First-principles data

* Ru(0001) with a quarter monolayer of atomic oxygen adsorbed at hcp hollows in a (2×2) arrangement, Ru atom (in C7H9Ru; bonded to 5 C, and to O and 4 Ru of the surface) of the adsorbed product of the step Ru(EtCp)2 → Ru(EtCp)* + EtCp*, surface coverage 0.99 nm⁻²: RPBE ΔSCF on r²SCAN+rVV10 geometries (remark: its lab check passed, but had no case like this; the product may have lower forms; less sure for a transition metal in a compound) Ru 3d5/2 XPS peak position on a Fermi-referenced binding-energy scale calibrated with one measured line 279.92 eV, ΔBE(Ru 3d5/2) vs. the substrate peak -0.07 eV